DFT results

* BaZn₂F₇ [#65]: DFT-r2SCAN σ_abs/V for a small spherical nanoparticle in water at λ = 400–700 nm 6.5 μm²/μm³, σ_abs/V for a small spherical nanoparticle in water at λ = 700–1350 nm 20 μm²/μm³
* Pd₃IrTe₈ [#12]: r2SCAN+rVV10 σ_abs/V for a small spherical nanoparticle in water at λ = 400–700 nm 17 μm²/μm³, σ_abs/V for a small spherical nanoparticle in water at λ = 700–1350 nm 3.9 μm²/μm³
* Mg₂AgGe₂ [#127]: DFT-r2SCAN σ_abs/V for a small spherical nanoparticle in water at λ = 400–700 nm 13 μm²/μm³, σ_abs/V for a small spherical nanoparticle in water at λ = 700–1350 nm 5.3 μm²/μm³
* Zr₃N₂ [#71]: DFT-r2SCAN σ_abs/V for a small spherical nanoparticle in water at λ = 400–700 nm 17 μm²/μm³, σ_abs/V for a small spherical nanoparticle in water at λ = 700–1350 nm 5.2 μm²/μm³
* SrAu₄Al₄ [#87]: DFT-r2SCAN σ_abs/V for a small spherical nanoparticle in water at λ = 400–700 nm 12 μm²/μm³, σ_abs/V for a small spherical nanoparticle in water at λ = 700–1350 nm 4.2 μm²/μm³
* In₁₂Bi₃Sb [#123]: r2SCAN+rVV10 σ_abs/V for a small spherical nanoparticle in water at λ = 400–700 nm 7.2 μm²/μm³, σ_abs/V for a small spherical nanoparticle in water at λ = 700–1350 nm 1.5 μm²/μm³
* MgGa [#123]: DFT-r2SCAN σ_abs/V for a small spherical nanoparticle in water at λ = 400–700 nm 8.5 μm²/μm³, σ_abs/V for a small spherical nanoparticle in water at λ = 700–1350 nm 2.6 μm²/μm³
* CaIr₃Sn₇ [#167]: DFT-r2SCAN σ_abs/V for a small spherical nanoparticle in water at λ = 400–700 nm 9.9 μm²/μm³, σ_abs/V for a small spherical nanoparticle in water at λ = 700–1350 nm 3.7 μm²/μm³
* NiRu₂B₂ [#127]: DFT-r2SCAN σ_abs/V for a small spherical nanoparticle in water at λ = 400–700 nm 12 μm²/μm³, σ_abs/V for a small spherical nanoparticle in water at λ = 700–1350 nm 2.9 μm²/μm³
* Zr2Se3 [C2/c]: DFT-r2SCAN σ_abs/V for a small spherical nanoparticle in water at λ = 400–700 nm 17 μm²/μm³, σ_abs/V for a small spherical nanoparticle in water at λ = 700–1350 nm 15 μm²/μm³
* NbPd₉Bi₂ [#123]: DFT-r2SCAN σ_abs/V for a small spherical nanoparticle in water at λ = 400–700 nm 12 μm²/μm³, σ_abs/V for a small spherical nanoparticle in water at λ = 700–1350 nm 3.5 μm²/μm³
* KAgPb₂ [#63]: DFT-r2SCAN σ_abs/V for a small spherical nanoparticle in water at λ = 400–700 nm 14 μm²/μm³, σ_abs/V for a small spherical nanoparticle in water at λ = 700–1350 nm 5.1 μm²/μm³
* Ti₂PdSn [#123]: DFT-r2SCAN σ_abs/V for a small spherical nanoparticle in water at λ = 400–700 nm 18 μm²/μm³, σ_abs/V for a small spherical nanoparticle in water at λ = 700–1350 nm 5.8 μm²/μm³
* Co₂Ni₂Ga [#166]: DFT-r2SCAN σ_abs/V for a small spherical nanoparticle in water at λ = 400–700 nm 17 μm²/μm³, σ_abs/V for a small spherical nanoparticle in water at λ = 700–1350 nm 3.8 μm²/μm³
* Sc₂Rh₅AlB₂ [#127]: DFT-r2SCAN σ_abs/V for a small spherical nanoparticle in water at λ = 400–700 nm 13 μm²/μm³, σ_abs/V for a small spherical nanoparticle in water at λ = 700–1350 nm 5.5 μm²/μm³
* V₄RuIr₅ [#123]: DFT-r2SCAN σ_abs/V for a small spherical nanoparticle in water at λ = 400–700 nm 7.9 μm²/μm³, σ_abs/V for a small spherical nanoparticle in water at λ = 700–1350 nm 3.5 μm²/μm³
* La₃CSe₂ [#15]: r2SCAN+rVV10 σ_abs/V for a small spherical nanoparticle in water at λ = 400–700 nm 12 μm²/μm³, σ_abs/V for a small spherical nanoparticle in water at λ = 700–1350 nm 12 μm²/μm³
* AgAl₂ [#156]: DFT-r2SCAN σ_abs/V for a small spherical nanoparticle in water at λ = 400–700 nm 7.5 μm²/μm³, σ_abs/V for a small spherical nanoparticle in water at λ = 700–1350 nm 1.6 μm²/μm³
* ZrTaN [#129]: DFT-r2SCAN σ_abs/V for a small spherical nanoparticle in water at λ = 400–700 nm 21 μm²/μm³, σ_abs/V for a small spherical nanoparticle in water at λ = 700–1350 nm 5.8 μm²/μm³
* ordered Hf₀.₂₅Ti₀.₇₅Si [#6]: DFT-r2SCAN σ_abs/V for a small spherical nanoparticle in water at λ = 400–700 nm 15 μm²/μm³, σ_abs/V for a small spherical nanoparticle in water at λ = 700–1350 nm 5.2 μm²/μm³
* MgPt₂ [#12]: DFT-r2SCAN σ_abs/V for a small spherical nanoparticle in water at λ = 400–700 nm 16 μm²/μm³, σ_abs/V for a small spherical nanoparticle in water at λ = 700–1350 nm 4.3 μm²/μm³
* TiMn₂AlC₂ [#194]: DFT-r2SCAN σ_abs/V for a small spherical nanoparticle in water at λ = 400–700 nm 11 μm²/μm³, σ_abs/V for a small spherical nanoparticle in water at λ = 700–1350 nm 4.0 μm²/μm³
* Sr₂ZnPtO₆ [#87]: DFT-r2SCAN σ_abs/V for a small spherical nanoparticle in water at λ = 400–700 nm 8.0 μm²/μm³, σ_abs/V for a small spherical nanoparticle in water at λ = 700–1350 nm 12 μm²/μm³
* Li₂Sn₅ [#127]: DFT-r2SCAN σ_abs/V for a small spherical nanoparticle in water at λ = 400–700 nm 5.7 μm²/μm³, σ_abs/V for a small spherical nanoparticle in water at λ = 700–1350 nm 1.5 μm²/μm³
* Sc₃Pd₄Si₄ [#71]: DFT-r2SCAN σ_abs/V for a small spherical nanoparticle in water at λ = 400–700 nm 14 μm²/μm³, σ_abs/V for a small spherical nanoparticle in water at λ = 700–1350 nm 4.6 μm²/μm³
* V4GaC2S [P-6m2]: DFT-r2SCAN σ_abs/V for a small spherical nanoparticle in water at λ = 400–700 nm 14 μm²/μm³, σ_abs/V for a small spherical nanoparticle in water at λ = 700–1350 nm 5.9 μm²/μm³
* YRuIrGe2 [I-4m2]: DFT-r2SCAN σ_abs/V for a small spherical nanoparticle in water at λ = 400–700 nm 16 μm²/μm³, σ_abs/V for a small spherical nanoparticle in water at λ = 700–1350 nm 7.3 μm²/μm³
* Sc₂Pt₉Ga [#123]: DFT-r2SCAN σ_abs/V for a small spherical nanoparticle in water at λ = 400–700 nm 8.2 μm²/μm³, σ_abs/V for a small spherical nanoparticle in water at λ = 700–1350 nm 4.5 μm²/μm³
* Zr₃GaC₂ [#194]: DFT-r2SCAN σ_abs/V for a small spherical nanoparticle in water at λ = 400–700 nm 15 μm²/μm³, σ_abs/V for a small spherical nanoparticle in water at λ = 700–1350 nm 6.3 μm²/μm³
* Sc₂VRu₅Si₂ [#127]: DFT-r2SCAN σ_abs/V for a small spherical nanoparticle in water at λ = 400–700 nm 8.4 μm²/μm³, σ_abs/V for a small spherical nanoparticle in water at λ = 700–1350 nm 2.4 μm²/μm³
* Ca₄Pd₃Pt [#123]: DFT-r2SCAN σ_abs/V for a small spherical nanoparticle in water at λ = 400–700 nm 36 μm²/μm³, σ_abs/V for a small spherical nanoparticle in water at λ = 700–1350 nm 3.6 μm²/μm³
* Mg8RhBi2 [C2/m]: DFT-r2SCAN σ_abs/V for a small spherical nanoparticle in water at λ = 400–700 nm 13 μm²/μm³, σ_abs/V for a small spherical nanoparticle in water at λ = 700–1350 nm 4.5 μm²/μm³